DFT results

r²SCAN predicts that Sr3Ru4Sn4 (I-43m) has a DOS at E_F of 0.67 per eV per atom.
r²SCAN predicts that Y2PdIn8 (P4/mmm, No. 123) has a real permittivity ε′ at 633 nm of -10 and an ε″(633 nm) of 28.
r²SCAN predicts that Sc2ZrN2 (Immm, No. 71) has an intraband plasma frequency of 4.03 eV, a √⟨v_F²⟩ of 4.14 ×10⁵ m/s, a resistivity–mean free path product (ρλ) of 13.8 ×10⁻¹⁶ Ω m², a smallest principal plasma frequency of 2.32 eV, a maximum plasma frequency of 5.03 eV and a ρ_0λ along the best axis of 9.88 ×10⁻¹⁶ Ω m².
r²SCAN gives NbCoZn (P-62m) a paramagnetic Curie–Weiss temperature of -217 K.
r2SCAN+rVV10 gives Cs3PdCl5 (P4/mbm) a ΔE_f of -1.8 eV atom⁻¹.
r²SCAN gives IrAu8 (I4/mmm, No. 139) a ΔE_f of 0.2 eV atom⁻¹.
r²SCAN predicts that VNiIr6 (Fmmm, No. 69) has an occupation n_3d per V atom of 3.8, an occupied V 3d band center relative to the Fermi level of -2.42 eV, an occupation n_3d per Ni atom of 8.8, an occupied Ni 3d band center relative to the Fermi level of -2.10 eV, an occupation n_5d per Ir atom of 7.9 and an occupied Ir 5d band center relative to the Fermi level of -3.87 eV.
r2SCAN+rVV10 gives AgNTe2 (Cmmm) an average Bader charge of Ag of 0.15 e, an average Bader charge of N of -0.03 e and an average Bader charge of Te of -0.06 e.
r2SCAN+rVV10 predicts that K3MgIn3Cl8 (R-3m, No. 166) has a convex hull distance ΔE_hull of 86 meV/atom, a cohesive energy per atom of 3.25 eV atom⁻¹ and a mass per unit volume of 2.69 g/cm^3.
r²SCAN gives SrPdAl6 (P4/mmm, No. 123) a mean atomic volume of 20 A^3/atom.
r²SCAN gives Nb2B3 (Cmcm) (remark: metallic, and in good metals electrons carry most of the heat) an electronic thermal conductivity from the Wiedemann–Franz law at 300 K of 62 W/(m K), a Pugh ratio (K/G) of 1.31, a compressional wave velocity of 8.99 km/s, a transverse sound velocity of 5.54 km/s, an average speed of sound of 6.11 km/s, a Debye temperature of 842 K and a κ_min of 2.4 W/(m K).
r²SCAN gives ordered TiFeRuGa0.5Al0.5 (P-4m2, No. 115) a gallium electric field gradient (V_zz) of 0.90 ×10²¹ V/m², a quadrupole asymmetry parameter for gallium of 0.00, a magnitude of e²qQ/h at the Ga site of 3.72 MHz, a highest Ga NQR frequency of 1.86 MHz, an aluminum electric field gradient (V_zz) of -0.17 ×10²¹ V/m² and a quadrupole asymmetry parameter for aluminum of 0.98.
r2SCAN+rVV10 predicts that Y6NiTe2 (P-62m, No. 189) has a calculated fundamental gap including spin–orbit effects of 0.00 eV.
r2SCAN shifted to the HSE06 gap gives Li2CaZrS4 (P2/m, No. 10) a zero-frequency electronic refractive index of 2.47, an electronic dielectric constant of 6.09, an optical constant n at 589 nm of 2.70, a long-wavelength birefringence of 0.189, a refractive-index anisotropy at 589 nm of 0.274 and an energy at which direct absorption first reaches 1 per micrometre of 2.16 eV.
r²SCAN predicts that LaRhAsN (P4/nmm, No. 129) has a product of resistivity and electron mean free path along the least favourable axis of 43.4 ×10⁻¹⁶ Ω m² and a degree of transport spin polarisation of 16 %.
r²SCAN predicts that Sr2CmNbO6 (P21/c, No. 14) has an average Bader charge of Sr of 1.61 e, a Bader partial charge averaged over Cm sites of 2.07 e, an average Bader charge of Nb of 2.86 e and an average Bader charge of O of -1.36 e.